Calculated properties

Task: estimate the optB88-vdW//rev-vdW-DF2 result for the surface reaction CH3CHCH2_ads → CH3CHCH_ads + H_ads on tetragonal MoSi2(110) terminated by both Mo and Si atoms (remark: the same calculation in rev-vdW-DF2 missed its lab check).
Answer: activation barrier from the adsorbed reactant 0.61 eV and energy of the transition state relative to the gas-phase reactant -0.54 eV

Task: estimate the optB88-vdW//rev-vdW-DF2 result for the reaction Ni(dmap)* → Ni(CH3N(CH2)CH2CH(CH3)O)* + H* on Ni(111) (dmap: 1-dimethylamino-2-propoxide) (remark: the same calculation in rev-vdW-DF2 missed its lab check).
Answer: activation barrier from the adsorbed reactant 1.30 eV

Task: estimate the optB88-vdW//rev-vdW-DF2 result for the reaction MoO2(NH3)Br* → MoO2(HBr)(NH2)* on Mo/N-terminated β-Mo2N(001) (remark: the same calculation in rev-vdW-DF2 missed its lab check; only an estimate, as no saddle converged).
Answer: activation barrier from the adsorbed reactant 3.95 eV

Q: What does r²SCAN+rVV10//rev-vdW-DF2 give for the decomposition of adsorbed SiIN(C(CH3)(NCH3))(CH3) to adsorbed N,N'-dimethylacetamidinate and adsorbed SiI over the Co/Si-terminated (100) surface of CoSi (Me-amd: N,N'-dimethylacetamidinate) (remark: the same calculation in rev-vdW-DF2 missed its lab check; an adsorbate has partly split; close to its periodic image, so may depend on the cell's size; the slab's lower magnetic state isn't used)?
A: The activation barrier from the adsorbed reactant is 0.10 eV.

Task: estimate the RPBE//rev-vdW-DF2 result for the reaction cyclo[C(CH2CH3)(SiCl)CHCHCHCH]* → cyclo[C(CH2CH3)(Si)CHCHCHCH]* + Cl* on Si-terminated NiSi2(111).
Answer: activation barrier from the adsorbed reactant 0.90 eV

Q: What does rev-vdW-DF2 give for the reaction WCp2* → W(cyclo[CCHCHCHCH])(Cp)* + H* on W(110) (remark: this method missed its lab check)?
A: The activation barrier from the adsorbed reactant is 0.35 eV.

Task: estimate the rev-vdW-DF2 result for the reaction Si3H8* → SiH3SiHSiH3* + H* on Ni-terminated δ-Ni2Si(100) (axes b < a < c) (remark: this method missed its lab check; an adsorbate has partly split; the barrier may be too low, as DFT didn't follow the whole path; it probably has a faster way to split).
Answer: activation barrier from the adsorbed reactant 0.49 eV

Q: What does optB88-vdW//rev-vdW-DF2 give for fluorine transfer from adsorbed TaNF2 to the N-terminated ε-TaN(10-11) surface to form adsorbed TaNF (remark: the same calculation in rev-vdW-DF2 missed its lab check)?
A: The activation barrier from the adsorbed reactant is 0.70 eV.

Q: What does RPBE//rev-vdW-DF2 give for the reaction MoCp(CO)2* → MoCp(CO)* + CO* on Mo(110) (remark: the top lies below the separated reactants or products)?
A: The activation barrier from the adsorbed reactant is 0.90 eV.

Task: estimate the rev-vdW-DF2 result for the loss of one H atom from adsorbed CHCHCHCCHCHO to the Ir(111) surface, leaving CHCHCHCCHCO* and H* (remark: this method missed its lab check).
Answer: activation barrier from the adsorbed reactant 0.23 eV

Q: What does rev-vdW-DF2 give for cleavage of hydrogen from surface-bound AlHCl2, with AlCl2 and H both staying adsorbed, on Al3Ti(110) terminated by aluminum (remark: this method missed its lab check)?
A: The activation barrier from the adsorbed reactant is 0.40 eV and the energy of the transition state relative to the gas-phase reactant is -1.55 eV.

Task: estimate the r²SCAN+rVV10//rev-vdW-DF2 result for the reaction Cu(acac)2* → Cu(acac)* + acac* on Al-terminated θ-CuAl2(001) precovered with 1.1 acac per nm² (1.83 nm² cell, acac: acetylacetonate) (remark: the same calculation in rev-vdW-DF2 missed its lab check on clean surfaces' barriers; it may split as it lands; the barrier may be far too high, as the path may not begin at the reactant's lowest pose; the surface itself rearranges).
Answer: activation barrier from the adsorbed reactant 1.43 eV

Q: What does RPBE//rev-vdW-DF2 give for the elementary step SiCl3I* → SiCl3* + I* over the silicon-terminated (021) facet of C49-phase TiSi2 (axis convention a < c < b) (remark: the reactant is unbound in this method, so this means little)?
A: The activation barrier from the adsorbed reactant is 0.41 eV.

Task: estimate the RPBE//rev-vdW-DF2 result for the reaction Al(Me-amd)(CH3)* → Al(CH3)* + Me-amd* on Ru(0001) (Me-amd: N,N'-dimethylacetamidinate).
Answer: activation barrier from the adsorbed reactant 0.11 eV

Q: What does rev-vdW-DF2 give for the reaction CoCp(CO)* → Co(CO)* + (Cp)* on Al/Co-terminated CoAl(110) (remark: this method missed its lab check; DFT didn't follow the whole path)?
A: The activation barrier from the adsorbed reactant is 1.25 eV.

Q: What does rev-vdW-DF2 give for the loss of one H atom from adsorbed CH2NH to the Pt(111) surface, leaving CHNH* and H* (remark: this method missed its lab check)?
A: The activation barrier from the adsorbed reactant is 0.72 eV and the energy of the transition state relative to the gas-phase reactant is -0.85 eV.

Q: What does rev-vdW-DF2 give for Ta(CO)2* dissociation to Ta(CO)* + CO* on TaSi2(10-12)-Si (remark: this method missed its lab check; the barrier may be too low, as DFT didn't follow the whole path)?
A: The activation barrier from the adsorbed reactant is 0.51 eV.

Task: estimate the rev-vdW-DF2 result for the reaction Hacac* → acac* + H* on Rh(211) (Hacac: acetylacetone (enol), acac: acetylacetonate) (remark: this method missed its lab check).
Answer: activation barrier from the adsorbed reactant 0.73 eV and energy of the transition state relative to the gas-phase reactant -1.28 eV

Q: What does r²SCAN+rVV10//rev-vdW-DF2 give for CN(ads) → C(ads) + N(ads) on Al3Sc(111) with Al/Sc termination (remark: the same calculation in rev-vdW-DF2 missed its lab check; the surface itself rearranges)?
A: The activation barrier from the adsorbed reactant is 0.83 eV.

Q: What does optB88-vdW//rev-vdW-DF2 give for scission of surface-bound CHCHCHCHCH into surface-bound CHCHCH and C2H2 on the Ni/Si termination of NiSi(111) (remark: the same calculation in rev-vdW-DF2 missed its lab check)?
A: The activation barrier from the adsorbed reactant is 0.87 eV.

Q: What does optB88-vdW//rev-vdW-DF2 give for the loss of one H atom from adsorbed AlHCl to the Cu(111) surface, leaving AlCl* and H* (remark: the same calculation in rev-vdW-DF2 missed its lab check)?
A: The activation barrier from the adsorbed reactant is 0.06 eV.

Task: estimate the optB88-vdW//rev-vdW-DF2 result for the surface reaction AlI2_ads → AlI_ads + I_ads on NiAl(110), Al/Ni termination (remark: the same calculation in rev-vdW-DF2 missed its lab check).
Answer: activation barrier from the adsorbed reactant 0.12 eV

Task: estimate the RPBE//rev-vdW-DF2 result for cleavage of iodine from surface-bound SiFI, with SiF and I both staying adsorbed, on NbSi2(10-12) terminated by silicon.
Answer: activation barrier from the adsorbed reactant 0.09 eV

Task: estimate the optB88-vdW//rev-vdW-DF2 result for the reaction cyclo[CCCHCHCHCH]* → CHCHCHCHCC* on Si-terminated tetragonal WSi2(112) (remark: the same calculation in rev-vdW-DF2 missed its lab check; the surface itself rearranges).
Answer: activation barrier from the adsorbed reactant 1.68 eV

Q: What does optB88-vdW//rev-vdW-DF2 give for the elementary step Ir(CH3C(CH2)CH3)F5* → IrF5* + CH3C(CH2)CH3* over Al–Ir-terminated IrAl(110) (remark: the same calculation in rev-vdW-DF2 missed its lab check; the path may rise further; only an estimate, as no saddle converged)?
A: The activation barrier from the adsorbed reactant is 0.25 eV.

Task: estimate the RPBE//rev-vdW-DF2 result for SiC(ads) → C(ads) + Si(ads) on RhAl(110) with Al/Rh termination (remark: the saddle has no imaginary mode on a rigid slab).
Answer: activation barrier from the adsorbed reactant 0.91 eV

Task: estimate the RPBE//rev-vdW-DF2 result for the reaction COOH* → CO2* + H* on N/Ti-terminated TiN(100).
Answer: activation barrier from the adsorbed reactant 1.22 eV

Task: estimate the RPBE//rev-vdW-DF2 result for SiFN(CH3)2 dissociation into N(CH3)2 and SiF on the Si-terminated (011) surface of MnP-type RhSi (lattice axes b < a < c).
Answer: activation barrier from the adsorbed reactant 0.46 eV

Q: What does rev-vdW-DF2 give for the reaction Ir(cyclo[CCH2CH2CHCHCH2CH2CH])* → Ir* + cyclo[CCH2CH2CHCHCH2CH2CH]* on Si-terminated IrSi(011) (axes b < a < c) (remark: this method missed its lab check; only an estimate, as no saddle converged)?
A: The activation barrier from the adsorbed reactant is 1.97 eV.

Task: estimate the r²SCAN+rVV10//rev-vdW-DF2 result for cleavage of hydrogen from surface-bound AlH(CH3)F, with Al(CH3)F and H both staying adsorbed, on Al3Ta(110) terminated by aluminum (remark: the same calculation in rev-vdW-DF2 missed its lab check; the top lies below the separated reactants or products).
Answer: activation barrier from the adsorbed reactant 0.69 eV and energy of the transition state relative to the gas-phase reactant -1.63 eV

Task: estimate the r²SCAN+rVV10//rev-vdW-DF2 result for the reaction Al(C2H5)3Cl* → Al(C2H5)2Cl* + C2H5* on Al-terminated γ-TiAl(110) (remark: the same calculation in rev-vdW-DF2 missed its lab check; only an estimate, as no saddle converged; the slab's lower magnetic state isn't used).
Answer: activation barrier from the adsorbed reactant 0.52 eV